Simulation summary

formula  symmetry  case  method  result
CSi5  P-3m1  -  DFT (PBEsol)  volume 17.7 Å³ per atom
B2 MnRh  -  120° spin spiral  DFT (PBEsol)  mean distance to the nearest neighbour 2.587 Å
Sc4CdCu2Zn  R-3m  -  BEEF-vdW  density of states within about 0.2 eV of the Fermi level 0.958 states/eV per atom
CsAgCdS2  P2/c  -  HSE06 hybrid DFT  volume 29.6 Å³ per atom